DFT results

ordered Ba0.25Sr0.75O [Pm-3m, No. 221] / SCAN (remark: doubtful: it includes the strain energy of another functional's geometry) / excess enthalpy over a mechanical mixture of Fm-3m BaO and Fm-3m SrO: 49.58 meV/atom